formula, system, functional, remark, net Ru growth per cycle (400 °C) [atoms/nm²]
"thermal ALD of Ru on Ru(0001) from Ru(cymene)(chd), then O2, then H2", "doses: 10 Pa for 2 s then 100 Pa for 10 s then 100 Pa for 10 s, with 5 s purges, chd: 1,3-cyclohexadiene, cymene: p-cymene", a mean-field microkinetic model on RPBE//rev-vdW-DF2 (worse than guessing on published processes), "this model missed its lab check; the model has no sink for the precursor's carbon, so any that stays limits growth; etching; that may be false, as this functional puts deposition too far uphill; etching may be this functional's error", -1.1